First-principles data

At the MACE-MPA-0 (machine-learned potential) level, CuCo3 (P-6m2) (shear strain of +1.12% between the [1-100] and [0001] directions) shows an energy relative to the unstrained structure of 0.265 meV atom⁻¹ and a shearing stress of 0.676 GPa. At the DFT-PBEsol level, a sheet of CdI2 (+2.25% equibiaxial in-plane strain) shows an energy relative to the unstrained structure of 5.599 meV atom⁻¹ and an average in-plane stress σ_2D (+ tensile, − compressive) of 0.743 N/m. At the GFN1-xTB (tight binding) level, Co3NiSi8 (Pm-3m) ([001] axis strained uniaxially by +1.6%) shows an energy relative to the unstrained structure of 0.252 meV atom⁻¹ and a tension-positive uniaxial stress of 0.365 GPa. According to DFT-PBEsol, Hf2SiN4 (Fd-3m) ((111) biaxial strain, ε = +1%) has an energy relative to the unstrained structure of 3.204 meV atom⁻¹ and an avg. in-plane stress (+ = tension) of 4.721 GPa. According to rigid-ion Morse (force field), ZrSiO4 (I41/amd) ([110] axis strained uniaxially by -4.5%) has an energy relative to the unstrained structure of 14.22 meV atom⁻¹ and a tension-positive uniaxial stress of -8.998 GPa. According to SevenNet-0 (machine-learned potential), columbite MgNb2O6 (shear strain of +0.75% between the [100] and [010] directions) has an energy relative to the unstrained structure of 0.104 meV atom⁻¹ and a shearing stress of 0.373 GPa. At the SevenNet-0 (machine-learned potential) level, Rh2NiCu2Al5 (C2/m) ([010] axis strained uniaxially by -1.6%) shows an energy relative to the unstrained structure of 1.178 meV atom⁻¹ and a tension-positive uniaxial stress of -1.660 GPa. At the GFN1-xTB (tight binding) level, SnGeSi (C2/m) ((001) biaxial strain, ε = +0.5%) shows an energy relative to the unstrained structure of 0.337 meV atom⁻¹ and an avg. in-plane stress (+ = tension) of 0.468 GPa. At the MACE-MPA-0 (machine-learned potential) level, Li2Si (R-3m) ([0001] axis strained uniaxially by -1%) shows an energy relative to the unstrained structure of 0.557 meV atom⁻¹ and a tension-positive uniaxial stress of -1.052 GPa. At the PET-OMat-S (machine-learned potential) level, W2Al (P42/mnm) ((110) biaxial strain, ε = +1%) shows an energy relative to the unstrained structure of 4.328 meV atom⁻¹ and an avg. in-plane stress (+ = tension) of 4.459 GPa. According to DFT-PBE, InGaO3 (Cm) ([010] axis strained uniaxially by -1%) (remark: doubtful: it includes the strain energy of another functional's geometry) has an energy relative to the unstrained structure of 3.955 meV atom⁻¹. At the SevenNet-0 (machine-learned potential) level, CsCl-type NiGa ((110) biaxial strain, ε = -1%) shows an energy relative to the unstrained structure of 1.347 meV atom⁻¹ and an avg. in-plane stress (+ = tension) of -1.810 GPa. At the GFN1-xTB (tight binding) level, Mo4S5Se3 (P3m1) (+2% biaxial strain in the (0001) plane) (remark: doubtful: it relaxed to a cell whose proportions differ from the given one's by over 8%) shows an energy relative to the unstrained structure of 7.827 meV atom⁻¹ and an avg. in-plane stress (+ = tension) of 3.234 GPa. According to SevenNet-0 (machine-learned potential), LaBiFe2O6 (R32) ((0001) biaxial strain, ε = -0.8%) has an energy relative to the unstrained structure of 1.369 meV atom⁻¹ and an avg. in-plane stress (+ = tension) of -2.208 GPa. According to PET-OMAD-S (machine-learned potential), ordered W0.875Mo0.125 (P-4m2) ([001] axis strained uniaxially by -0.8%) has an energy relative to the unstrained structure of 1.364 meV atom⁻¹ and a tension-positive uniaxial stress of -3.513 GPa. At the SevenNet-l3i5 (machine-learned potential) level, In2GaSb3 (P3m1) (under biaxial strain of +4.5% in the (10-10) plane, other dimensions fixed) shows an energy relative to the unstrained structure of 32.24 meV atom⁻¹ and an avg. in-plane stress (+ = tension) of 3.085 GPa. At the PET-OMat-S (machine-learned potential) level, InGa4YN6 (P3m1) ((0001) biaxial strain, ε = -1%) shows an energy relative to the unstrained structure of 2.343 meV atom⁻¹ and an avg. in-plane stress (+ = tension) of -2.825 GPa. According to PBE+D3(BJ), CdZn2S3 (I-4m2) (under biaxial strain of +2% in the (001) plane, other dimensions fixed) has an energy relative to the unstrained structure of 7.583 meV atom⁻¹ and an avg. in-plane stress (+ = tension) of 2.704 GPa. At the SevenNet-0 (machine-learned potential) level, Ga6AsN5 (P31m) ((0001) biaxial strain, ε = +1.6%) shows an energy relative to the unstrained structure of 3.670 meV atom⁻¹ and an avg. in-plane stress (+ = tension) of 2.642 GPa. According to MACE-MPA-0 (machine-learned potential), IrCo2Ni (Pmmm) (shear strain of +2.4% between the [010] and [001] directions) (remark: not the ground state) has an energy relative to the unstrained structure of 3.396 meV atom⁻¹ and a shearing stress of 3.767 GPa. According to DFT-PBE, CsCdClI2 (Pmmm) ((010) biaxial strain, ε = +1%) has an energy relative to the unstrained structure of 0.611 meV atom⁻¹ and an avg. in-plane stress (+ = tension) of 0.307 GPa. According to DFT-PBE, 4H-SiC (P63mc) (+3.6% biaxial strain in the (0001) plane) has an energy relative to the unstrained structure of 44.72 meV atom⁻¹ and an avg. in-plane stress (+ = tension) of 17.89 GPa. At the AM05 level, rorisite (CaFCl) ((100) biaxial strain, ε = +2.4%) shows an energy relative to the unstrained structure of 5.598 meV atom⁻¹ and an avg. in-plane stress (+ = tension) of 2.098 GPa. At the rigid-ion Morse (force field) level, Sr2TiSnO6 (Fm-3m) ((001) biaxial strain, ε = -1%) shows an energy relative to the unstrained structure of 2.331 meV atom⁻¹ and an avg. in-plane stress (+ = tension) of -2.993 GPa. According to Stillinger-Weber (force field), sphalerite (ZnS) (under biaxial strain of +1.5% in the (110) plane, other dimensions fixed) has an energy relative to the unstrained structure of 4.303 meV atom⁻¹ and an avg. in-plane stress (+ = tension) of 2.208 GPa. At the DFT (r2SCAN) level, Ga3AlSb4 (P3m1) (+1.5% shear strain between [1-100] and [11-20]) shows an energy relative to the unstrained structure of 0.706 meV atom⁻¹ and a shearing stress of 0.521 GPa. At the PET-MAD-S 1.6 (machine-learned potential) level, YSc4GaN6 (Cmmm) ((010) biaxial strain, ε = -1.6%) shows an energy relative to the unstrained structure of 7.791 meV atom⁻¹ and an avg. in-plane stress (+ = tension) of -6.947 GPa. At the CHGNet 0.3.0 (machine-learned potential) level, Al2NP (R3m) (under biaxial strain of +1.5% in the (0001) plane, other dimensions fixed) (remark: doubtful: it relaxed to a cell whose proportions differ from the given one's by over 8%) shows an energy relative to the unstrained structure of 4.007 meV atom⁻¹ and an avg. in-plane stress (+ = tension) of 2.670 GPa. At the PBE+D3(BJ) level, MoSTe (R3m) (+3% biaxial strain in the (0001) plane) shows an energy relative to the unstrained structure of 21.61 meV atom⁻¹ and an avg. in-plane stress (+ = tension) of 5.619 GPa. According to PET-OMat-S+D3(BJ) (machine-learned potential), AuGaGeSe4 (I-4) (shear strain of +2.25% between the [001] and [100] directions) has an energy relative to the unstrained structure of 1.040 meV atom⁻¹ and a shearing stress of 0.615 GPa. According to PBE+D3(BJ), NiAs-type BaO (P63/mmc) ((0001) biaxial strain, ε = -0.5%) has an energy relative to the unstrained structure of 0.593 meV atom⁻¹ and an avg. in-plane stress (+ = tension) of -0.811 GPa. At the PET-MAD-S 1.6+D3(BJ) (machine-learned potential) level, α-Si3N4 (P31c) ((11-20) biaxial strain, ε = +1.6%) shows an energy relative to the unstrained structure of 7.647 meV atom⁻¹ and an avg. in-plane stress (+ = tension) of 7.301 GPa.